We ran PBEsol on Rh4Nb4As3P (space group Pm, no. 6) and found that its E_f is -0.75 eV per atom.
When AuVZr2N (space group P4/mmm, no. 123) is calculated with LDA (remark: doubtful: it includes the strain energy of another functional's geometry), the E_f is -1.08 eV per atom.